DFT results

| compound | symmetry | case | method | remark | result |
|---|---|---|---|---|---|
| Ca2Pd7Al | P4/mmm | - | r2SCAN meta-GGA | - | volume 16.5 Å^3/atom |
| RaGeSi5N8 | Cm | - | HSE06 hybrid DFT | - | heat of formation -1.07 eV per atom |
| Sc4As2O | I4/mmm | - | r2SCAN meta-GGA | - | shear modulus 58 GPa; Young's modulus E 147 GPa |
| BaLa10Ru7Rh3Si8O | Amm2 | - | r2SCAN meta-GGA | the magnetic order is undecided | largest local moment 0.06 μB; μ_0M 0.02 T; unsigned degree of spin polarisation at E_F 3 % |
| Cu2Al2SeS3 | C2 | - | r2SCAN meta-GGA | - | high-frequency dielectric constant ε_∞ (r2SCAN) 6.23 |
| K2CdH4 | Pnma | - | G₀W₀@r2SCAN | - | calculated difference between the direct and fundamental G0W0 band gaps without excitonic effects 0.03 eV |
| gallium(III) arsenide (GaAs) | - | - | the study of doping limits (r2SCAN, against HSE06's band edges) | - | lowest Fermi level attainable by p-type doping, referenced to the VBM -0.92 eV; n-type Fermi-level pinning position below the conduction band edge -0.34 eV |
| Ti5NbC4 | C2/m | (100)-oriented surface | r2SCAN meta-GGA | - | WF 3.55 eV |
| Hf2Bi2N | I4/mmm | - | vdW-DF-cx | - | calculated energy gap 0.00 eV |
| La6Bi8O21 | C2/m | - | r2SCAN meta-GGA | - | net spin moment 0.00 Bohr magnetons per atom |
| CsErO2 | P63/mmc | - | r2SCAN meta-GGA | - | shear modulus 47 GPa; Young's modulus E 121 GPa |
| SrSc2O4 | Cmcm | - | r2SCAN meta-GGA | - | heat of formation -3.62 eV per atom |
| θ-tantalum mononitride | P-6m2 | - | r2SCAN+rVV10 | - | net spin moment 0.00 Bohr magnetons per atom |
| boron nitride (BN) | P63mc | (10-10)-oriented surface | r2SCAN+D4 | - | E_surf 2.79 J/m² |
| Cs4Li3CuSe2S2 | P-4m2 | - | HSE06 hybrid DFT | - | calculated minimum direct band gap 2.82 eV; calculated band-gap energy (incl. SOC) 2.72 eV |
| Ga3RhO6 | C2/m | - | HSE06 hybrid DFT | - | calculated energy gap 3.22 eV |
| Sc5NSe5 | C2/m | - | GGA-PBEsol | - | shear modulus 48 GPa; Young's modulus E 121 GPa |
| Co15Ge4Si26 | C2/m | - | r2SCAN meta-GGA | - | shear modulus 73 GPa; Young's modulus E 195 GPa |
| Ag12Cu4SbBr15 | Fmm2 | - | r2SCAN meta-GGA | the magnetic order is undecided | largest local moment 0.20 μB; μ_0M 0.00 T |
| TiMoGa2Ge2 | P1 | - | r2SCAN meta-GGA | - | formation energy with respect to competing phases 48 meV atom⁻¹; N(E_F) 0.36 per eV per atom |
| SrFeSi4O10 | P4/ncc | - | r2SCAN+U | - | volume 13.6 Å^3/atom |
| YMnWO6 | Pna21 | - | r2SCAN meta-GGA | - | bulk modulus 167 GPa |
| ZnIn2GeP4 | I-42m | (101) surface | r2SCAN+rVV10 | - | E_surf 0.99 J/m² |
| (VO)2(SO4)2·H2O | P-1 | - | r2SCAN+U+rVV10 | - | net spin moment 0.12 Bohr magnetons per atom |